Calculated properties

## InGaZnO4 (amorphous, low density, 4.75 g/cm³), O atom (neighbours Ga at 1.86 Å (which has 4 O), Zn at 2.04 Å (4 O), Zn at 2.12 Å (4 O), In at 2.34 Å (6 O)), pristine structure from quench run 8
r2SCAN ΔSCF results
remark: not checked against measurements; a learned potential made the glass
XPS chemical shift ΔEb of the O 1s level relative to its mean in the defect-free film: -0.22 eV